First-principles data

formula	space group	method	remark	enthalpy of mixing ΔH<sub>mix</sub> from the P213 end members VGe and VSi [meV per atom]
ordered VSi<sub>0.25</sub>Ge<sub>0.75</sub>	R3, #146	LAK	doubtful: it includes the strain energy of another functional's geometry	7.965